DFT results

Q: What does DFT-r2SCAN give for Ga1 La1 Si1 Y1 (space group Amm2, no. 38)?
A: The closest Ga–Si contact distance is 2.55 angstrom, the closest Y–Si contact distance is 3.08 angstrom and the closest La–Ga contact distance is 3.12 angstrom.

Q: What does DFT-r2SCAN give for Nb1 Pt6 Y1 (space group P4/mmm, no. 123)?
A: The volume is 16 Å^3/atom.

Q: What does r2SCAN+rVV10 give for Cu1 K1 S3 Y1 (space group P21/m, no. 11)?
A: The intensity reflection coefficient at 450 nm is 14 %, the intensity reflection coefficient at 550 nm is 13 %, the intensity reflection coefficient at 633 nm is 13 % and the intensity reflection coefficient at 650 nm is 13 %.

Task: estimate the DFT-r2SCAN result for As1 La1 N1 Zn2 (space group Cmcm, no. 63).
Answer: interband part of Im ε(ω) at a photon energy of 3 eV 9.6 and interband part of Im ε(ω) at a photon energy of 5 eV 9.1

Task: estimate the DFT-r2SCAN result for Ba2 In4 Pd3 Rh1 (space group P-4m2, no. 115) (remark: elastically unstable).
Answer: calculated density 7.87 g/cc

Experiment gives B1 Co4 La1 (P6/mmm) a saturation moment per atom of 0.533 μB (CeCo4B type).
Q: What does DFT-r2SCAN give for B1 Co4 La1 (space group P6/mmm, no. 191)?
A: The magnetic moment is 0.7 μB/atom.

Task: estimate the DFT-r2SCAN result for LiAc2TcO6 (space group P21/c).
Answer: E_hull 0.0 meV atom⁻¹, E_coh 6.04 eV/atom, calculated density 8.51 g/cc and formation energy E_f calculated with spin–orbit coupling (SOC) -2.842 eV/atom

Task: estimate the DFT-r2SCAN result for Ge1 Pd2 Sb1 Sr1 (space group P4/nmm, no. 129).
Answer: interband part of Im ε(ω) at a photon energy of 3 eV 3.8 and interband part of Im ε(ω) at a photon energy of 5 eV 7.2

Q: What does DFT-HSE06 give for KCdAsCl6 (space group P312)?
A: The theoretical VBM–CBM gap is 4.4 eV.

Q: What does r2SCAN+rVV10 shifted to the HSE06 gap give for C7H12ClNO3S (space group P-1, no. 2)?
A: The n (λ = 589 nm, E at 5° to a) is 1.57, the principal refractive index at 589 nm (24° from b) is 1.85 and the refractive index (589 nm, 12° from c) is 1.90.

Task: estimate the DFT-r2SCAN result for MnInCr4S8 (space group F-43m).
Answer: intensity reflection coefficient at 450 nm 32 %, intensity reflection coefficient at 550 nm 28 %, intensity reflection coefficient at 633 nm 26 % and intensity reflection coefficient at 650 nm 26 %

Q: What does r2SCAN+rVV10 give for C3H12NNaO8P2 (space group P-1, no. 2)?
A: The closest O–H contact distance is 0.98 angstrom, the closest N–H contact distance is 1.03 angstrom, the closest C–H contact distance is 1.09 angstrom, the closest C–O contact distance is 1.43 angstrom, the closest P–O contact distance is 1.50 angstrom and the closest Na–O contact distance is 2.25 angstrom.

Q: What does r2SCAN+rVV10 give for As2 Bi1 Ca2 (space group P4/mbm, no. 127)?
A: The bismuth 6s occupation number per atom is 1.9, the bismuth 6s band centre (filled states only, Fermi level at zero) is -10.68 eV, the bismuth 6p occupation number per atom is 3.1, the arsenic 4s occupation number per atom is 1.8, the arsenic 4s band centre (filled states only, Fermi level at zero) is -9.81 eV and the arsenic 4p occupation number per atom is 4.4.

Task: estimate the r2SCAN+rVV10 result for Ba5 Sb9 (space group Fdd2, no. 43).
Answer: mean Bader basin volume V_Bader of Ba 30.1 Å3 and mean Bader basin volume V_Bader of Sb 41.8 Å3

Q: What does DFT-r2SCAN give for Cu1 Sc2 Zn2 (space group C2/m, no. 12)?
A: The Sc 3d contribution to N(E_F) in states per eV per Sc atom is 1.18, the Cu 3d contribution to N(E_F) in states per eV per Cu atom is 0.084 and the Zn 3d contribution to N(E_F) in states per eV per Zn atom is 0.013.

Task: estimate the DFT-r2SCAN result for Ca2 Mg6 Zn3 (space group P-62m, no. 189).
Answer: interband part of Im ε(ω) at a photon energy of 0.5 eV 113, interband part of Im ε(ω) at a photon energy of 0.75 eV 53, interband part of Im ε(ω) at a photon energy of 1 eV 48, interband part of Im ε(ω) at a photon energy of 1.25 eV 25, interband part of Im ε(ω) at a photon energy of 1.5 eV 15 and interband part of Im ε(ω) at a photon energy of 2 eV 5.6